According to r²SCAN+SOC, triclinic C14H9Cl2N [No. 2] has a valence-band spin-splitting energy of 0.00 meV, a k-linear spin-splitting coefficient of the valence band of 0.00 eV Å, a SOC-induced conduction-band spin splitting of 0.00 meV and a conduction band spin splitting parameter α_c of 0.00 eV Å.